Simulation summary

- bare TiN(100), ordered monolayer of the sulfonic acid C18H38O3S (R-SO3H → RSO3* + ½ H2, R = octadecyl), 3.2 molecules per nm², 2 per cell: rev-vdW-DF2 number of tail bonds in the gauche conformation 0 per cell, number of adsorbate–surface bonds averaged over the molecules 2 per molecule, average O(molecule)–Ti(surface) bond distance 2.10 angstrom
- bare Rh(111) surface, ordered monolayer of the sulfonic acid C18H38O3S (R-SO3H → RSO3* + ½ H2, R = octadecyl), coverage 3.22 molecules nm⁻², 1 per surface cell: rev-vdW-DF2 number of tail bonds in the gauche conformation 0 per cell, number of adsorbate–surface bonds averaged over the molecules 2 per molecule, average O(molecule)–Rh(surface) bond distance 2.11 angstrom
- bare CoSi2(111), ending in a Si-Co-Si trilayer, ordered monolayer of the amine C8H19N (R-NH2 → RNH2*, R = octyl), coverage 3.28 molecules nm⁻², 2 per surface cell: rev-vdW-DF2 number of tail bonds in the gauche conformation 0 per cell, number of adsorbate–surface bonds averaged over the molecules 1 per molecule, average N(molecule)–Si(surface) bond distance 2.02 angstrom
- bare Co(0001) surface, ordered monolayer of the carboxylic acid C11H5F17O2 (R-COOH → RCOO* + ½ H2, R = 1H,1H,2H,2H-perfluorodecyl), coverage 3.17 molecules nm⁻², 1 per surface cell: rev-vdW-DF2 number of tail bonds in the gauche conformation 0 per cell, number of adsorbate–surface bonds averaged over the molecules 2 per molecule, average O(molecule)–Co(surface) bond distance 1.98 angstrom